Calculated properties

## B2 RhAl (Pm-3m)
PBE+SOC results
density of states within about 0.2 eV of the Fermi energy: 0.246 states/eV per atom
mean magnitude of the group velocity on the Fermi surface: 5.343 10⁵ m/s

## double perovskite Ba2CaOsO6
rev-vdW-DF2 results
density of states within about 0.2 eV of the Fermi energy: 0.522 states/eV per atom
spin polarisation in the vicinity of the Fermi level: 68.31 %
largest local spin magnetic moment μ_spin: 1.149 Bohr magnetons

## cubic Laves phase ZrMo2, +1.6% strain along [110], no Poisson relaxation
r2SCAN meta-GGA results
density of states within about 0.2 eV of the Fermi energy: 0.520 states/eV per atom
strain energy: 3.884 meV per atom
uniaxial normal stress (compression negative): 4.366 GPa

## BaPd2SbBi (Pmm2), +1.2% biaxial strain in the (001) plane
DFT (PBE) results
density of states within about 0.2 eV of the Fermi energy: 0.562 states/eV per atom
strain energy: 1.961 meV per atom
mean in-plane stress σ∥ (positive = tensile): 0.928 GPa

## WC-type niobium nitride (P-6m2), uniaxial strain ε = +1% along [0001]
DFT-LDA results
density of states within about 0.2 eV of the Fermi energy: 0.116 states/eV per atom
strain energy: 2.498 meV per atom
uniaxial normal stress (compression negative): 7.648 GPa

## α-nickel(II) sulfide (P63/mmc)
DFT (PBE) results
density of states within about 0.2 eV of the Fermi energy: 0.661 states/eV per atom
mean magnitude of the group velocity on the Fermi surface: 3.472 10⁵ m/s

## Au3Ag2Sn (C2/m), +2.4% biaxial strain in the (001) plane, other dimensions held
DFT-LDA results
density of states within about 0.2 eV of the Fermi energy: 0.258 states/eV per atom
mean in-plane stress σ∥ (positive = tensile): 6.558 GPa

## Fe4Co3Ni (Cmmm), +3% shear, axes [100] and [010]
DFT (PBEsol) results
density of states within about 0.2 eV of the Fermi energy: 1.019 states/eV per atom
spin polarisation in the vicinity of the Fermi level: -72.14 %
largest local spin magnetic moment μ_spin: 2.686 Bohr magnetons
strain energy: 3.971 meV per atom
shearing stress: 3.912 GPa

## WMoN2 (P63/mmc)
DFT (PBE) results
density of states within about 0.2 eV of the Fermi energy: 0.358 states/eV per atom

## Zn4CBr4 (I4/mmm)
DFT-LDA results
remark: doubtful
density of states within about 0.2 eV of the Fermi energy: 0.065 states/eV per atom

## Pt3Hg (Pm-3m), (111) biaxial strain, ε∥ = +1.6%, ε⊥ = 0
DFT (PBEsol) results
density of states within about 0.2 eV of the Fermi energy: 1.024 states/eV per atom
mean magnitude of the group velocity on the Fermi surface: 3.741 10⁵ m/s
strain energy: 11.60 meV per atom
mean in-plane stress σ∥ (positive = tensile): 6.922 GPa

## CoPd (P-6m2)
WC results
density of states within about 0.2 eV of the Fermi energy: 1.000 states/eV per atom
mean magnitude of the group velocity on the Fermi surface: 3.436 10⁵ m/s
spin polarisation in the vicinity of the Fermi level: -73.08 %
largest local spin magnetic moment μ_spin: 1.934 Bohr magnetons
experiment: CoPd (phase not stated): ordered moment = 1.97 μB (for Co, neutron diffraction)